Calculated properties

| formula | case | theory | remark | log10(kf/s⁻¹) at 200 °C | log10(kf/s⁻¹) at 300 °C | log10(kf/s⁻¹) at 400 °C | log10 of the backward rate constant in site⁻¹ s⁻¹ at 300 °C and unit coverages |
|---|---|---|---|---|---|---|---|
| splitting of surface-bound H₂O into surface-bound OH and H on the iridium (211) surface already carrying 1.6 ethylcyclopentadienyl ligands per square nanometer | 1.82 nm² cell | harmonic transition-state theory on r2SCAN+rVV10//rev-vdW-DF2 | the same calculation in rev-vdW-DF2 missed its lab check on clean surfaces' barriers | 8.4 | 9.2 | 9.7 | 1.4 |